Computed values

| crystal | symmetry | case | functional | result |
|---|---|---|---|---|
| GePbCSn | P-4m2 | - | HSE | average volume per atom 22.9 Å³ per atom |
| Eu2CuZn | R3m | - | rVV10 | crystal density 6.392 g/cm^3; average distance from each atom to its closest neighbor 2.825 angstrom; a 4.347 angstrom; c lattice constant 20.61 angstrom; mean bond length between the Eu site and its 6 nearest neighbours 3.151 angstrom |
| Ti2HfScC4 | P2/m | - | MS0 | average volume per atom 11.3 Å³ per atom |
| γ-Si3N4 | Fd-3m | biaxially strained by +3% in the (111) plane | non-SCC DFTB (tight binding) | lowest ω_opt(Γ) (< 0 if imaginary) -421.5 cm⁻¹ |
| SnInCu | P42/mmc | in the unit cell of AuInSn | LDA | electronic density of states near the Fermi level (within about 0.2 eV) 0.375 states/eV per atom |
| CuSrF4 | I4/mcm | - | HSEsol | theoretical band-gap energy 5.13 eV |
| YGa3O6 | R3 | - | r²SCAN | average volume per atom 10.7 Å³ per atom |
| Mo7Nb | Im-3m | - | MACE-MPA-0 (machine-learned potential) | isotropic shear modulus μ (Hill approximation) 107.4 GPa; Hill-averaged Young's modulus 287.5 GPa; single-crystal elastic constant C11 517.2 GPa; single-crystal elastic constant C12 187.3 GPa; single-crystal elastic constant C44 80.03 GPa; νH 0.339 |